First-principles data

When an atomically thin sheet of Zr3ClF5 is calculated with LDA (remark: doubtful: it includes the strain energy of another functional's geometry), the mixing energy relative to isostructural ZrCl2 and ZrF2 sheets is -3.450 meV atom⁻¹.

When a sheet of Zr3Cl2F4 is calculated with LDA (remark: doubtful: it includes the strain energy of another functional's geometry), the mixing energy relative to isostructural ZrCl2 and ZrF2 sheets is -6.754 meV atom⁻¹.